Simulation summary

theta-aluminum(III) oxide (No. 12), F–H defect pair (F_O–Hᵢ), net charge 0, oxygen site of coordination number 3, defect symmetry C1 by DFT-r2SCAN -> minimum H-Al bond distance at the defect site 1.601 Å, mean F–Al distance (defect F to 2 Al neighbours) 1.893 Å, total spin magnetic moment 0 μ_B